Formula, Space group, System, Functional, Remark, Result
Ti5Si3, P63/mcm, He migration by the interstitial mechanism, r²SCAN+rVV10 on rescaled r²SCAN geometries, not checked against measurements, migration barrier for diffusion along [001] (without zero-point energy) 0.40 eV; migration barrier for diffusion along [001] (with zero-point energy from r2SCAN) 0.34 eV
zirconium disilicide, No. 63, Heᵢ migration, r²SCAN, not checked against measurements; reaching this path from the most stable site may cost more, migration barrier for diffusion along [001] (without zero-point energy) 1.18 eV; migration barrier for diffusion along [001] (with zero-point energy) 1.13 eV
Ta4N5, I4/m, "F migration by the interstitial mechanism, on the way F takes a site of N and pushes that atom out", r²SCAN, "not checked against measurements; one hop wasn't confirmed by a DFT saddle, so a barrier may be higher", migration barrier for diffusion along [001] (without zero-point energy) 2.90 eV; migration barrier for diffusion along [001] (with zero-point energy) 2.90 eV
Ru2Al3, I4/mmm, C migration by the interstitial mechanism, RPBE on rescaled r²SCAN geometries, not checked against measurements, migration barrier for diffusion along [001] (without zero-point energy) 1.68 eV; migration barrier for diffusion along [001] (with zero-point energy from r2SCAN) 1.66 eV